According to DFT (r2SCAN), N at the Σ17 (530)[001] symmetric tilt grain boundary in bcc W (1.14 solute atoms per nm²) (remark: this method missed its lab check) has an energy change on moving the solute from its most stable bulk W site to the most stable segregation site (negative if bound) of -2.59 eV.